Calculated properties

amorphous InGaZnO4, O atom (neighbours Ga at 1.77 Å (which has 4 O), Ga at 1.85 Å (4 O), Zn at 2.01 Å (4 O); 3.07 Å from the defect) at an O vacancy holding one H (charge +1; as H on metal; the missing O was bonded to 2 Ga and 1 Zn; nearest metals Ga at 1.8 Å, Zn at 1.8 Å, Ga at 2.9 Å, Zn at 3.8 Å and Ga at 3.9 Å) | r²SCAN (remark: such values missed their lab check; a learned potential made the glass) | ¹⁷O C_Q: 5.01 MHz | quadrupole asymmetry parameter η: 0.38